trigonal I1 Pd1 Pt1 Sb1 (P3m1), (11-20) face, 6.3 Å thin film by PBE -> work function 4.67 eV
TeSe (P4/mmm), (110) surface, 11.6 Å film by MS2 -> work function 4.91 eV